First-principles data

With r²SCAN, we obtain for tetragonal IrPt₂Zn₅ [I4/mmm] an average QTAIM atomic volume of Ir of 19.7 Å3, an average QTAIM atomic volume of Pt of 18.7 Å3 and an average QTAIM atomic volume of Zn of 10.9 Å3. Calculations on monoclinic Pd₂InTe [P2₁/c] with r²SCAN yield an average QTAIM atomic volume of Pd of 19.6 Å3, an average QTAIM atomic volume of In of 18.6 Å3 and an average QTAIM atomic volume of Te of 26.2 Å3. Calculations on orthorhombic CaMg₂Cu [Cmcm] with r²SCAN yield an average QTAIM atomic volume of Ca of 16.3 Å3, an average QTAIM atomic volume of Mg of 15.7 Å3 and an average QTAIM atomic volume of Cu of 43.8 Å3. Calculations on monoclinic La₅Pd₂Ge₅ [C2/m] with r²SCAN yield an average QTAIM atomic volume of La of 23.3 Å3, an average QTAIM atomic volume of Pd of 22.7 Å3 and an average QTAIM atomic volume of Ge of 28.5 Å3. Calculations on monoclinic Y₃Si₂O₆Cl₅ [C2/m] with r²SCAN yield an average QTAIM atomic volume of Y of 13.4 Å3, an average QTAIM atomic volume of Si of 2.7 Å3, an average QTAIM atomic volume of O of 16.2 Å3 and an average QTAIM atomic volume of Cl of 32.3 Å3. Calculations on hexagonal WFeB [P6̄2m] with r²SCAN yield an average QTAIM atomic volume of W of 12.9 Å3, an average QTAIM atomic volume of Fe of 9.5 Å3 and an average QTAIM atomic volume of B of 8.9 Å3. Calculations on tetragonal Sc₄Co₃Al₁₆ [P4/mmm] with r²SCAN yield an average QTAIM atomic volume of Sc of 11.7 Å3, an average QTAIM atomic volume of Co of 30.2 Å3 and an average QTAIM atomic volume of Al of 14.7 Å3. With r²SCAN+rVV10, we obtain for cubic Tl₂SeCl₆ [Fm3̄m] an average QTAIM atomic volume of Tl of 29.5 Å3, an average QTAIM atomic volume of Se of 13.2 Å3 and an average QTAIM atomic volume of Cl of 26.9 Å3. Calculations on triclinic TiPd₄Cu₅ [P1̄] with r²SCAN yield an average QTAIM atomic volume of Ti of 9.3 Å3, an average QTAIM atomic volume of Pd of 16.2 Å3 and an average QTAIM atomic volume of Cu of 11.7 Å3. Calculations on Tb2Mn12P7 [P-6] with r²SCAN yield an average QTAIM atomic volume of Tb of 15.5 Å3, an average QTAIM atomic volume of Mn of 11.5 Å3 and an average QTAIM atomic volume of P of 18.4 Å3. Calculations on monoclinic PtAu₂Zn₈ [C2/m] with r²SCAN yield an average QTAIM atomic volume of Pt of 21.6 Å3, an average QTAIM atomic volume of Au of 22.8 Å3 and an average QTAIM atomic volume of Zn of 13.3 Å3. Calculations on rhombohedral AgBi₂RuO₆ [R3] with r²SCAN yield an average QTAIM atomic volume of Ag of 17.6 Å3, an average QTAIM atomic volume of Bi of 18.2 Å3, an average QTAIM atomic volume of Ru of 10.3 Å3 and an average QTAIM atomic volume of O of 12.6 Å3. Calculations on SrNb3Se6 [P63/mcm] with r²SCAN+rVV10 yield an average QTAIM atomic volume of Sr of 20.8 Å3, an average QTAIM atomic volume of Nb of 14.4 Å3 and an average QTAIM atomic volume of Se of 30.3 Å3. With r²SCAN, we obtain for Mg3Pd2AgIn3 [P-62m] an average QTAIM atomic volume of Mg of 6.5 Å3, an average QTAIM atomic volume of Pd of 27.7 Å3, an average QTAIM atomic volume of Ag of 23.4 Å3 and an average QTAIM atomic volume of In of 24.6 Å3. With r²SCAN+rVV10, we obtain for tetragonal BaSbTe₂F [P4/nmm] an average QTAIM atomic volume of Ba of 25.1 Å3, an average QTAIM atomic volume of Sb of 27.3 Å3, an average QTAIM atomic volume of Te of 42.1 Å3 and an average QTAIM atomic volume of F of 14.9 Å3. With r²SCAN, we obtain for monoclinic Ba₄GdPd₃O₁₂ [C2/m] an average QTAIM atomic volume of Ba of 23.3 Å3, an average QTAIM atomic volume of Gd of 13.5 Å3, an average QTAIM atomic volume of Pd of 10.6 Å3 and an average QTAIM atomic volume of O of 13.3 Å3. Calculations on LaIrPdSn2 [P4/nmm] with r²SCAN yield an average QTAIM atomic volume of La of 22.9 Å3, an average QTAIM atomic volume of Ir of 26.4 Å3, an average QTAIM atomic volume of Pd of 22.1 Å3 and an average QTAIM atomic volume of Sn of 20.4 Å3. With r²SCAN, we obtain for hexagonal Pt₂InBi [P6̄m2] an average QTAIM atomic volume of Pt of 22.8 Å3, an average QTAIM atomic volume of In of 18.1 Å3 and an average QTAIM atomic volume of Bi of 22.5 Å3. With r²SCAN, we obtain for tetragonal Rb₃AuF₇ [P4/mbm] an average QTAIM atomic volume of Rb of 25.8 Å3, an average QTAIM atomic volume of Au of 12.8 Å3 and an average QTAIM atomic volume of F of 15.9 Å3. With r²SCAN, we obtain for orthorhombic Na₃AlF₆ [Immm] an average QTAIM atomic volume of Na of 8.9 Å3, an average QTAIM atomic volume of Al of 2.9 Å3 and an average QTAIM atomic volume of F of 15.5 Å3. Calculations on orthorhombic SrSnSeS [Pmm2] with r²SCAN+rVV10 yield an average QTAIM atomic volume of Sr of 19.0 Å3, an average QTAIM atomic volume of Sn of 25.5 Å3, an average QTAIM atomic volume of Se of 36.2 Å3 and an average QTAIM atomic volume of S of 31.5 Å3. With r²SCAN+rVV10, we obtain for tetragonal K₅AuPoO₂ [P4/mmm] an average QTAIM atomic volume of K of 22.4 Å3, an average QTAIM atomic volume of Au of 39.9 Å3, an average QTAIM atomic volume of Po of 64.8 Å3 and an average QTAIM atomic volume of O of 17.1 Å3. With r²SCAN+U, we obtain for monoclinic Ca₂CoNb₂O₈ [C2/c] an average QTAIM atomic volume of Ca of 11.3 Å3, an average QTAIM atomic volume of Co of 9.8 Å3, an average QTAIM atomic volume of Nb of 9.6 Å3 and an average QTAIM atomic volume of O of 13.4 Å3. Calculations on orthorhombic Ca₂CuN [Cmcm] with r²SCAN yield an average QTAIM atomic volume of Ca of 14.1 Å3, an average QTAIM atomic volume of Cu of 27.5 Å3 and an average QTAIM atomic volume of N of 20.6 Å3.